Computed values

Ge4NiRu (R-3m) by PET-OMat-S (machine-learned potential) -> formation energy -0.12 eV/atom
C3NbWZr (P3m1) by PET-OMAD-S (machine-learned potential) -> formation energy -0.52 eV/atom
As2GeKNa (Ima2) by PET-OMat-S (machine-learned potential) -> formation energy -0.32 eV/atom
ordered AlTe0.5Se0.5 (R3m) by PBE+D3(BJ) -> formation energy -0.44 eV/atom
N2TiW (P-6m2), P-6m2-ordered, unlike-pair fraction 8% by PBEsol -> formation energy -1.04 eV/atom
CuN2RbTi (P-4m2) by RPBE (remark: doubtful: it includes the strain energy of another functional's geometry) -> formation energy -0.38 eV/atom
stannic oxide (SnO2) (P3221) by PBEsol (remark: doubtful: it includes the strain energy of another functional's geometry) -> formation energy -1.36 eV/atom [expt.: SnO2 (P42/mnm): formation enthalpy -577.6 kJ/mol (298 K)]
Cd3Hg3SSe5 (P3m1) by WC -> formation energy -0.41 eV/atom
Pd9In2Sn (P-3m1) by SCAN (remark: doubtful: it includes the strain energy of another functional's geometry) -> formation energy -0.47 eV/atom
ordered Hf0.5Zr0.5S2 (P-4m2) by PBEsol -> formation energy -1.41 eV/atom
Co3IrSi4 (R3) by PBE -> formation energy -0.59 eV/atom
HfO9Sr3Zr2 (P4/mmm) by PBEsol -> formation energy -3.40 eV/atom